First-principles data

| Formula | System | Functional | Remark | Result |
|---|---|---|---|---|
| a-SiO2 (4.1 OH/nm²) | reaction BuCCH → C6H10(HO)* (in which the surface's Si-O bond parts, with what it took from the surface in brackets; BuCCH = 1-hexyne), surface cell area 1.45 nm², p = 10 Pa | transition-state theory on r²SCAN+rVV10 | this method missed its lab check on sticking probabilities; one patch of a glass that a learned potential made; the slab has a lower form; with estimated vibrations | log10 of the net rate per site in s⁻¹ at 150 °C, ignoring competing reactions -18.2; log10 of the net rate per site in s⁻¹ at 250 °C, ignoring competing reactions -15.0; log10 of the net rate per site in s⁻¹ at 350 °C, ignoring competing reactions -12.8; log10 of the net rate per site in s⁻¹ at 450 °C, ignoring competing reactions -11.2 |
| gas-phase reaction BiH3 → BiH + H2 | - | PBE0-D3(BJ) | - | magnitude of the imaginary vibrational frequency at the first-order saddle point 1036 1/cm; TS Bi-H bond distance (cleaving bond) 1.897 Å; R(H-H) at the transition state, bond formation 1.054 Å |